Simulation summary

HfO2 layer on the (001) surface of germanium, Ge dangling bond (backed by three Ge) with added Cl (charge 0; 0.2 Å into the amorphous HfO2 from the interface; nearest its centre are Cl at 1.1 Å, Ge at 1.1 Å and Ge at 3.0 Å) in a stack by PBEsol on HSE06 geometries (remark: atoms' shifts narrowly missed their lab check; one small model of the interface; includes a wider rearrangement of the stack) -> defect-induced initial-state Hf 4f CLS of a single atom at 4.1 Å from the centre of the defect 0.23 eV, defect-induced initial-state O 1s CLS of a single atom at 4.1 Å from the centre of the defect -0.14 eV, defect-induced initial-state O 1s CLS of a single atom at 4.4 Å from the centre of the defect 0.16 eV, defect-induced initial-state Ge 2p binding-energy shift averaged over 2 atoms 4.5 Å from the defect center 0.08 eV